Task: estimate the TASK on r2SCAN geometries result for V-doped 4H-SiC (P6₃mc, 1.3×10²¹ cm⁻³, 2.78% of C sites substituted) (periodic array of neutral dopants, site beside 4 Si (hexagonal), at the undoped r2SCAN lattice, site symmetry m, no spin-orbit coupling) (remark: not checked against measurements; another form is close in energy, and other methods may prefer it).
Answer: computed average energy of the third-lowest majority-channel gap-state band above the VB edge 1.48 eV, computed bottom of the third-lowest majority-spin impurity band in the gap (above the valence band edge) 1.36 eV, computed top of the third-lowest majority-spin impurity band in the gap (above the valence band edge) 1.55 eV, electron filling of the third-lowest in-gap impurity band in the majority-spin channel 100 %, share on V of the third-lowest majority-spin impurity band in the gap 71 % and share on V's neighbors of the third-lowest majority-spin impurity band in the gap 8 %